First-principles data

With HSE06 on r²SCAN geometries, we obtain for an O atom (bonded to 2 In and 1 Ga; to 3 In and 1 Ga without the defect; 3.71 Å from the defect) at interstitial H (charge -1; as a hydroxyl; nearest metals Ga at 2.4 Å, Zn at 2.5 Å, In at 2.6 Å, In at 2.8 Å and In at 2.9 Å) in amorphous 3:1:1 indium-gallium-zinc oxide (remark: such values missed their lab check; a learned potential made the glass; it may ionize in a larger cell; metals trap two of the electrons, and in HSE06 such forms are almost never as stable as charge +1; includes a lasting rearrangement of the glass) a C_Q(¹⁷O) of 3.06 MHz.

Calculations on the reaction Ga(C2H5)3(g) → Ga(C2H5)2* + C2H5* (dissociative adsorption; Ga(C2H5)2 goes to the As atom and C2H5 to the Ga atom) at two bonded surface atoms (bare Ga and bare As) on clean (110) face of GaAs (1.35 nm² cell) with r²SCAN+rVV10 yield a r(Ga-As), bond formed, in the product geometry of 2.41 Å and a r(C-Ga), bond formed, in the product geometry of 1.99 Å.

With PBEsol ΔSCF on r²SCAN+rVV10 geometries, we obtain for an O atom (in ClOS; bonded to S, and to Hf of the surface) of reacted SOCl2 (split into ClOS (on Hf and O) and Cl (on Hf)) on pristine (-111) facet of m-HfO2 (coverage 0.76 per nm²) (remark: its lab check passed, but had no case like this; other products may be lower) an E_B(O 1s) (adsorbate-free surface E_vac = 0, calibrated to one experimental line) of 537.80 eV and a ΔBE(O 1s) vs. the substrate peak of 2.15 eV.

Calculations on interstitial boron at the prism-plane ⟨a⟩-type edge dislocation in titanium in P6_3/mmc (Burgers vector 1/3⟨11-20⟩, line along [0001], glide plane (1-100), one defect per 9.2 Å of line) with PBEsol (remark: the same calculation in r2SCAN missed its lab check in other metals) yield a defect–dislocation interaction energy, with attraction counted as positive of 0.35 eV.

Calculations on a single Ru adatom at the triangular-microfacet B-type step edge of Ru(0001), Ta-substituted at every third edge site with transition-state theory on r²SCAN+rVV10 with PBEsol's prefactor (remark: this method missed its lab check on barriers; the program warned about an electronic state; the slab's magnetism may be an artefact; the added element's arrangement is assumed) yield a hopping rate per path along the step edge, at its foot, at 25 °C of 2.2 s⁻¹, a hopping rate per path along the step edge, at its foot, at 100 °C of 550 s⁻¹, a hopping rate per path along the step edge, at its foot, at 250 °C of 300000 s⁻¹ and a hopping rate per path along the step edge, at its foot, at 400 °C of 9.7e+06 s⁻¹.

Calculations on a ferroelectric Pca2_1 Hf0.5Zr0.5O2(001) film sandwiched between Ti-terminated TiN(111) electrodes under short-circuit conditions (8 cation planes thick, ordered alloy, rock-salt TiN strained to fit the film, abrupt single-domain model, polarization counted from cubic fluorite, with V in place of all the outermost cations and 1/2 O added for each outermost cation at its top interface, polarized toward the top interface) with r²SCAN+rVV10 (remark: not checked against measurements; sensitive to spin) yield an electric displacement at the centre of the film of 64.9 μC/cm².

With r²SCAN ΔSCF, we obtain for the Be-S pair (Be_B–S_N) in c-boron nitride (charge 0, atom: S with 3 B at 1.77 Å and 1 Be at 1.85 Å, part of the defect) (remark: such values missed their lab check, which had only other elements) a S 2p binding energy minus that of sulfur substituting for nitrogen in charge state +1 of -1.45 eV, an initial-state component of the S 2p XPS chemical shift, referenced to sulfur substituting for nitrogen in the +1 charge state of -1.56 eV and a final-state contribution to the S 2p core-level shift relative to S on the N site in charge state +1 of 0.11 eV.

Calculations on the F-W pair (F_O–W_In) in IGZO in P2/m (with its cations ordered, on the In site with 6 O neighbours at a mean 2.19 Å and the O site with 1 Ga + 3 In neighbours at a mean 2.15 Å, net spin 1 μB at charge +3 and 2 μB at charge +2) with HISS (remark: the pair isn't bound at some charges; this method missed its lab check) yield a charge-state transition level (2+/3+) referenced to the VBM of 2.85 eV and a charge-state transition level (2+/3+) under the CBM of 1.20 eV.

With ωB97M-V//ωB97X-D3(BJ), we obtain for the gas-phase abstraction Ni(Me-amd)2 + CH3 → Ni(CH3NC(CH2)NCH3)(Me-amd) + CH4 (Me-amd: N,N'-dimethylacetamidinate) (remark: this method missed its lab check on transition metals' reaction enthalpies) an enthalpy change from reactants to products at 298 K of -31.1 kJ mol⁻¹, a Gibbs free energy of reaction at 100 °C and 1 bar of -32.5 kJ mol⁻¹, a Gibbs free energy of reaction at 200 °C and 1 bar of -32.8 kJ mol⁻¹, a Gibbs free energy of reaction at 300 °C and 1 bar of -33.2 kJ mol⁻¹ and a Gibbs free energy of reaction at 400 °C and 1 bar of -33.5 kJ mol⁻¹.

With r²SCAN ΔSCF, we obtain for the B-S pair (B_Al–S_N) in aluminum nitride (charge -1, atom: S with 3 Al at 2.17 to 2.20 Å and 1 B at 2.72 Å, part of the defect) (remark: such values missed their lab check, which had only other elements) a S 2p binding energy minus that of sulfur substituting for nitrogen in charge state +1 of -1.94 eV, an initial-state component of the S 2p XPS chemical shift, referenced to sulfur substituting for nitrogen in the +1 charge state of -1.89 eV and a final-state contribution to the S 2p core-level shift relative to S on the N site in charge state +1 of -0.05 eV.

With PBEsol on rescaled r²SCAN geometries, we obtain for Br at an interstitial site in ditantalum nitride in P-31m (under 1 bar of Br2, if no compound forms) (remark: not checked against measurements; the lowest interstitial has a host atom off its site, which may take a high barrier to reach; in the undisturbed crystal it would dissolve less, bind to vacancies more strongly and perhaps move faster; the small cell strains the interstitial, raising its energy) a log₁₀ solubility of Br (Br/host atomic ratio) at 100 °C of -104.0, a log₁₀ solubility of Br (Br/host atomic ratio) at 400 °C of -59.9 and a log₁₀ solubility of Br (Br/host atomic ratio) at 800 °C of -39.3.

With PBEsol, we obtain for Al_5/RuO2(110) (clean surface) (unreacted with the surface) (remark: the same calculation in r2SCAN+rVV10 missed its lab check; a larger cell may hold a lower, longer shape; rests on an intact structure that is metastable against reacting with the surface; the slab's magnetism may be an artefact; the flat form isn't level) a relative energy of the upright or heaped isomer with respect to the flat-lying isomer of 0.51 eV.

With RPBE//r²SCAN+rVV10, we obtain for the reaction Mg-O-H* + Zr(NMe2)4 → Mg-O-Zr(NMe2)3* + HNMe2 (next cycle's ligand exchange; following O-H* + MgCp2 → O-Mg(C5H5)* + CpH and then O-Mg(C5H5)* + H2O → O-Mg(OH)* + CpH; the grafted Mg is bonded to two O and one OH of the surface) on α-cristobalite SiO2(101) with 4.9 single silanols per nm² (1.63 nm² cell) (remark: r2SCAN+rVV10 missed its lab check on barriers; a barrierless path may exist; a lower path may exist; the starting surface has a lower form) an energy barrier relative to the adsorbed reactants of 0.53 eV, a transition state energy E_TS referenced to the non-interacting reactants of -0.23 eV, an activation barrier for the reverse reaction, starting from the adsorbed products of 1.11 eV and an overall E_a (max. rise from any state to a later state, incl. desorption) of 0.53 eV.

With RPBE//r²SCAN+rVV10, we obtain for the etch reaction LaCl3(s) + 2 H2O(g) → LaCl(OH)2(g) + 2 HCl(g) of bulk LaCl3 in P63/m (remark: only r2SCAN+rVV10 has a lab check's verdict) an overall reaction energy per atom removed of 2.63 eV.

With transition-state theory on PBEsol with r²SCAN+rVV10's prefactor, we obtain for an isolated W adatom on W-doped Ta(110) (25% substitution in the first layer) (remark: not checked against measurements; the added element's arrangement is assumed) a single-path hopping rate in the most favorable direction at 25 °C of 2.2e-12 s⁻¹, a single-path hopping rate in the most favorable direction at 100 °C of 1.5e-07 s⁻¹, a single-path hopping rate in the most favorable direction at 250 °C of 0.048 s⁻¹ and a single-path hopping rate in the most favorable direction at 400 °C of 54 s⁻¹.

With transition-state theory on r²SCAN+rVV10, we obtain for the etch step (*N)2(*NH)SiF + HF(g) + H2O(g) → (*N)(*NH)SiF2 + *NH + H2O(g) (HF breaking the Si-N back bond (to *N), with H2O as the proton's relay) on β-Si3N4(0001) with a mixed termination of 6.0 NH and 6.0 F per nm² (1.50 nm² cell) (remark: this method missed its lab check on barriers) a log₁₀[k(25 °C)/s⁻¹] for reaction from the adsorbed complex of -9.1, a log₁₀[k(250 °C)/s⁻¹] for reaction from the adsorbed complex of -0.8 and a log₁₀[k(600 °C)/s⁻¹] for reaction from the adsorbed complex of 3.5.